Ca-Au compound Ca<sub>5</sub>Au<sub>2</sub> [C2/c, no. 15]; r2SCAN meta-GGA; calculated electronic band gap: 0.00 eV
2H-CuAlO<sub>2</sub> [P6<sub>3</sub>/mmc, no. 194]; r2SCAN meta-GGA; κ<sub>ph</sub>,a (300 K, r2SCAN BTE): 55.62 W/m-K; lattice thermal conductivity along the b axis at room temperature (BTE, r2SCAN): 55.62 W/m-K; lattice thermal conductivity κ<sub>L</sub> in the c direction at room temperature from the phonon BTE with the r2SCAN functional: 78.62 W/m-K; mean free path above which phonons carry half of the heat at room temperature (Boltzmann transport, r²SCAN): 72.1 nm; mean κ<sub>lat</sub> at room temperature with no phonon–isotope scattering (r2SCAN phonon BTE): 64.26 W/m-K; 4-phonon to total scattering rate ratio for heat-carrying modes (phonon BTE, r2SCAN, 300 K): 7.6 % [experiment: CuAlO2 (delafossite, R-3m): thermal conductivity 3.5 W/(m K) (298 K), thermal conductivity 3.5 W/(m K) (298 K, bulk material)]
MgCrVO4 [Imma]; HSE06 hybrid DFT; thermal-conductivity-weighted median phonon mean free path at room temperature from HSE06 BTE calculations: 120.0 nm; relative weight of the four-phonon channel in the scattering of phonons that carry heat, from HSE06-based Boltzmann transport at room temperature: 2.2 %; HSE06 lattice thermal conductivity for 50 nm grains normalized to the bulk value at room temperature: 35.1 %
yttrium gold selenide Y<sub>5</sub>AuSe<sub>4</sub> [I4/m, no. 87]; Boltzmann equation in r2SCAN+rVV10; off-diagonal share of the lattice thermal conductivity at room temperature from r2SCAN Boltzmann transport: 1.23 %; r2SCAN+vdW average phonon linewidth-to-frequency ratio at room temperature: 0.5 %